Simulation summary

formula	system	functional	remark	stable charge with the Fermi level at the VBM of Si0.75Ge0.25 [e]	stable charge with the Fermi level at the CBM of Si0.75Ge0.25 [e]
Cu on Si's site near the interface of pseudomorphic Si0.75Ge0.25 on Si(001)	site with 4 bonded Si neighbours, 2.0 Å into Si from interface 1	HISS	one site in one model; shallow levels aren't counted	0.00	-2
Si monovacancy in the vicinity of the Si0.75Ge0.25(001)/SiO2 interface with Si0.75Ge0.25 biaxially strained to the Si lattice parameter	2.2 Å from interface 1 on the Si0.75Ge0.25 side, at a site with 1 Ge and 3 Si nearest neighbours	r2SCAN	one site in one model; shallow levels aren't counted; includes a wider rearrangement of the stack; the carrier is trapped on other atoms nearby; its rebonding leaves an atom further out short of a bond	0.00	-1